Calculations on the reaction AlMe3 → AlMe2* + Me* (dissociative adsorption) on bare Si(100), with buckled dimers (p(2×2)) (simulation cell of area 1.18 nm²) with HSE06-D3(BJ)//r2SCAN+rVV10 (remark: its k-points omit Γ, so the gap may be too wide) yield a calculated band gap of the thin slab before the reaction step (surface states included) of 0.80 eV, an energy of the slab's highest occupied state with respect to vacuum prior to reaction of -5.50 eV, a position of the initial slab's lowest empty electronic state relative to E_vac of -4.70 eV and a calculated E_LUMO − E_HOMO of the thin slab with the products on the surface (surface states counted) of 1.02 eV. Calculations on the etch step (*O)2Si(CH3)2 + HF(g) + H2O(g) → (*O)SiF(CH3)2 + *OH + H2O(g) (HF breaking the Si-O back bond, with H2O as the proton's relay) on amorphous SiO2 surface bearing 4.1 Si-CH3 groups per square nanometer (at the silicon atom that originally has 1.64 and 1.65 Å Si-O bonds and 1.84 and 1.85 Å Si-C bonds, losing the 1.65 Å bond, 1.45 nm² per cell) with HSE06-D3(BJ)//r2SCAN+rVV10 (remark: one patch of a glass that a learned potential made; one site of one small amorphous model) yield a calculated initial thin-slab band gap including surface states of 6.96 eV, an energy of the highest occupied state of the initial slab, referenced to vacuum of -7.94 eV, a lowest unoccupied orbital energy of the initial slab on the absolute vacuum scale of -0.98 eV and a calculated electronic gap of the thin slab model at the TS geometry, counting surface states of 6.59 eV. With r2SCAN+rVV10, we obtain for the etch step (*N)SiF3 + HF(g) + HF(g) → *NH + HF(g) + SiF4(g) (HF breaking the last Si-N back bond, with a second HF as the proton's relay; once the site has reacted with 2 HF; the site also has a dative bond to *NH2) on Si3N4 (amorphous, surface NH2: 4.3 nm⁻², surface NH: 4.3 nm⁻²) (attack on the 1.73 Å bond of Si, initially 1.61, 1.61 and 1.63 Å from its three F neighbours and 1.73 and 2.15 Å from its two N neighbours, 1.16 nm² slab cell) (remark: its edge-sharing tetrahedra may be unusually reactive; one patch of a glass that a learned potential made; one site of one small amorphous model; the surface is metastable, as it has a lower form) a calculated E_LUMO − E_HOMO of the reacted thin slab (surface states counted, any gas product removed) of 3.86 eV.